{"compound": "wolframite-type ScTaO4", "space_group": "P2/c, No. 13", "method": "DFT-PBEsol", "shortest distance from Sc to its first shell of neighbours [Å]": 2.070, "longest distance from Sc to its first shell of neighbours [Å]": 2.164}
{"compound": "monoclinic Sc3InN4", "space_group": "C2/m, No. 12", "method": "DFT-PBEsol", "shortest distance from Sc to its first shell of neighbours [Å]": 2.198, "longest distance from Sc to its first shell of neighbours [Å]": 2.284}
{"compound": "monoclinic YScSi2O7", "space_group": "C2, No. 5", "method": "DFT-PBEsol", "shortest distance from Sc to its first shell of neighbours [Å]": 2.100, "longest distance from Sc to its first shell of neighbours [Å]": 2.140}
{"compound": "Y2ScInN4", "space_group": "Cm", "method": "DFT-PBE", "shortest distance from Sc to its first shell of neighbours [Å]": 2.247, "longest distance from Sc to its first shell of neighbours [Å]": 2.372}
{"compound": "monoclinic KScCd2F8", "space_group": "Cm, No. 8", "method": "DFT-PBE", "shortest distance from Sc to its first shell of neighbours [Å]": 1.929, "longest distance from Sc to its first shell of neighbours [Å]": 2.082}
{"compound": "monoclinic YSc4InN6", "space_group": "Cm, No. 8", "method": "DFT-PBEsol", "shortest distance from Sc to its first shell of neighbours [Å]": 2.176, "longest distance from Sc to its first shell of neighbours [Å]": 2.337}
{"compound": "monoclinic ScInN2", "space_group": "C2/m, No. 12", "method": "DFT-PBEsol", "shortest distance from Sc to its first shell of neighbours [Å]": 2.225, "longest distance from Sc to its first shell of neighbours [Å]": 2.281}
{"compound": "monoclinic Sc5InN6", "space_group": "C2/m, No. 12", "method": "DFT-PBEsol", "shortest distance from Sc to its first shell of neighbours [Å]": 2.190, "longest distance from Sc to its first shell of neighbours [Å]": 2.263}
{"compound": "monoclinic ScAlN2", "space_group": "Cm, No. 8", "method": "DFT-r2SCAN", "shortest distance from Sc to its first shell of neighbours [Å]": 2.059, "longest distance from Sc to its first shell of neighbours [Å]": 2.179}
{"compound": "Y6ScAlN8", "space_group": "P2/m", "method": "DFT-PBEsol", "shortest distance from Sc to its first shell of neighbours [Å]": 2.280, "longest distance from Sc to its first shell of neighbours [Å]": 2.314}